First-principles data

Ag3F8Zn2 (space group C2/m, #12), (110) slab, 11.1-Å-thick slab / HSE12s / ionization energy: 8.6 eV
C6FeN6Pb2 (space group P-3, #147), nanosheet, layer count 1 / HSE06 hybrid DFT / ionization energy: 5.5 eV